{"formula": "tetragonal Pd3Ge", "sg": "I4/mcm, no. 140", "case": "Li incorporated on the Pd sublattice (13-fold site), 1 out of 24", "xc": "r2SCAN", "lattice parameter a [Å]": 5.423, "unit-cell parameter c [Å]": 8.062, "average nearest-neighbor distance at the 13-coordinate dopant site [Å]": 2.781, "volume change per atom [%]": -0.433}
{"formula": "rhombohedral Y2Rh3Au", "sg": "R-3m, no. 166", "case": "Pd incorporated on the Au sublattice, 1 out of 4", "xc": "PBEsol", "substitution energy [eV]": -0.20}
{"formula": "rhombohedral Ta7Ni6", "sg": "R-3m, no. 166", "case": "W incorporated on the Ta sublattice (15-fold site), 1 out of 28", "xc": "PBEsol", "substitution energy [eV]": 0.47}
{"formula": "monoclinic MgPbBr4", "sg": "P2/m, no. 10", "case": "nanosheet, 2 monolayers", "xc": "rVV10", "valence band maximum below the vacuum level [eV]": 6.73}